Calculated properties

* Al₄BN₄P (space group Cm): PBEsol density of states within about 0.4 eV of the Fermi level 0.087 states/eV per atom